First-principles data

NbC on nitride planes Al·Al·Al·Al·Al·Al·Al·Al·Al·Al·Al·Al·Al·Al on GaN at −2% strain, In in channel plane 4 by our DFT code (PBE) (remark: planes in order from the GaN) -> 2DEG density 25.4 10¹²/cm², mean height of the potential barrier 2.07 eV, minimum buckling height of the nitride planes 0.60 Å, depth of the two-dimensional electron gas 8.09 Å, subband splitting energy 1.15 eV
orthorhombic ZnBeS$_2$ (Pmc2$_1$) by DFT (r2SCAN) -> formation energy -1.1 eV/atom
cubic CrCo$_3$ (Pm$\bar{3}$m), without spin polarization by DFT (PBE) -> formation energy 0.1 eV/atom
Pt(111) covered with a layer of Cu$_3$Au by VASP (RPBE) -> d-band center ε$_d$ -1.79 eV, energy change of the most favourable swap with the second atomic layer -0.51 eV, energy of adsorbed OH above the scaling-relation value -0.49 eV, ORR overpotential 1.63 V
cubic Zr$_4$Cu$_7$Ga$_4$ (P$\bar{4}$3m) by DFT (r2SCAN) -> ρ 7.87 g/cm³, energy above the convex hull of competing phases 64 meV atom⁻¹, E$_{coh}$ per atom 4.44 eV/atom, DOS at E$_F$ 0.31 per eV per atom
Ge with 46% Si, doped with 10^19.6 cm⁻³ Ga, grown at 750 °C by HSE (25% exact exchange in Si, 33% in Ge) -> acceptor binding energy 0.0289 eV
tetragonal K$_2$NaMgH$_5$ (P4/nmm) by DFT (r2SCAN) -> volume 16 Å³/atom
tetragonal LiTbCl$_4$ (I4$_1$/a) by r2SCAN+rVV10 -> volume 22 Å³/atom
hexagonal SnS$_2$ (stannic sulfide) (P6$_3$/mmc) by r2SCAN+rVV10 -> formation energy -0.5 eV/atom [measured: SnS2 (P-3m1): formation enthalpy = -167 kJ/mol, or -0.577 eV/atom (298 K)]
LiBaPO4 (P63) by DFT (r2SCAN) -> volume 14 Å³/atom
tetragonal SmOsIrP$_2$ (P4/nmm) by DFT (r2SCAN) -> ρ 12.08 g/cm³, energy above the convex hull of competing phases 3 meV atom⁻¹, DOS at E$_F$ 0.28 per eV per atom
monoclinic KBa$_2$VO$_5$ (Cc) by DFT (r2SCAN) -> total magnetic moment per atom 0.0 μB per atom
K3Cu3As2 (R-3m) by hybrid DFT (HSE06) -> calculated energy gap 2.1 eV
hexagonal IrCu$_4$Zn (P$\bar{6}$) by DFT (r2SCAN) -> ρ 11.45 g/cm³, E$_{coh}$ per atom 4.05 eV/atom, DOS at E$_F$ 0.407 per eV per atom
tetragonal K$_2$ZnGeO$_4$ (I$\bar{4}$) by DFT (r2SCAN) -> ρ 3.84 g/cm³, energy above the convex hull of competing phases -23 meV atom⁻¹, E$_{coh}$ per atom 4.18 eV/atom
K3IrCl6 (P2_1/c) by hybrid DFT (HSE06) -> calculated energy gap 3.7 eV